DFT results

diamond cubic Si [Fd-3m], S on Si's site next to S on Si's site, charge +1, spin 1/2, about D3d symmetry, nucleus: Si with 4 Si at 2.35 to 2.36 Å, 4.47 Å from the atom with the most spin, mean of 6 alike by PBEsol on HSE06 geometries (remark: probably depends on the cell's size; sensitive to the k-mesh; rough, as it's sensitive to the k-mesh; the isotropic part lacks core polarization) => ²⁹Si a_iso -9.85 MHz, axial component b of the ²⁹Si hyperfine tensor (A∥ = a + 2b) 0.03 MHz
a-InGaZnO (In:Ga:Zn = 2:3:1), O atom (bonded to 2 In and 2 Ga at 1.88 to 2.26 Å), defect-free, quenched sample 3 by HSE06 on r²SCAN geometries (remark: such values missed their lab check; a learned potential made the glass) => C_Q (e²qQ/h) of ¹⁷O 3.00 MHz
SiH3CH3 adsorbed on the O-precovered (12.9 nm⁻²), Si-terminated (112) surface of tetragonal WSi2, 1.24 nm² cell by rev-vdW-DF2 (remark: the surface itself rearranges; may include a further rebuilding of the surface) => d(H_ads–Si_surf), shortest 1.80 Å, C–H bond length in the adsorbate 1.10 Å, C–Si bond length in the adsorbate 1.86 Å, largest Si-H bond length inside the adsorbate 1.55 Å
CoAl [Pm-3m], free-standing 1.74 nm diameter [110] nanowire, 84 atoms per repeat, as Al42Co42 by RPBE on rescaled PBEsol geometries => Fermi-level DOS per atom 0.519 states/(eV atom)